Computed values

r²SCAN+rVV10 predicts that Na2SbAsO6 (R3) has a formation energy of -1.8 eV per atom.
r2SCAN predicts that orthorhombic Zr2SiAsSe2 (Pmmm) has a modulus of rigidity of 56 GPa and a Young's modulus of 141 GPa.
r2SCAN predicts that cubic MoScBaKO6 (110) (F-43m) has a surface energy per unit area of 1.1 J/m2.
r2SCAN gives the neutral Sr vacancy (VSr) in monoclinic strontium cerium oxide SrCe2O4 (Cc) (Sr-rich) a formation enthalpy of 1.6 eV.
r2SCAN gives tetragonal Nb8Ba8C7N8 (P-4m2) a calculated density of 6.01 g/cc, a cohesive energy (E_coh) of 5.99 eV per atom and a D(EF) of 0.117 per eV per atom.
r2SCAN predicts that monoclinic LaCuAl3 intermetallic (C2/m) has a calculated density of 4.79 g/cc, an energy relative to competing phases of 37 meV/atom, a cohesive energy (E_coh) of 4.20 eV per atom and a D(EF) of 0.29 per eV per atom.
r2SCAN gives monoclinic silver copper sulfide Ag3CuS3 (P21/m) a magnetic moment of 0.0 μB/atom.
r²SCAN+rVV10 predicts that tetragonal Li3SbTe4 (I-42m) has a volume of 32 Å3/atom.
r2SCAN gives orthorhombic cesium zinc scandium telluride CsZnScTe3 (Cmcm) a magnetic moment of 0.0 μB/atom.
r2SCAN predicts that ZnIn4As4Te (I-4) has a modulus of rigidity of 27 GPa and a Young's modulus of 70 GPa.
r²SCAN+rVV10 gives rhombohedral Sn7Ge24MoSbTe31 (R3m) a calculated density of 6.20 g/cc, an energy relative to competing phases of 69 meV/atom and a cohesive energy (E_coh) of 3.31 eV per atom.
r2SCAN predicts that triclinic strontium lanthanum zirconium nitride SrLa8Zr7N16 (P1) has a formation energy of -1.7 eV per atom.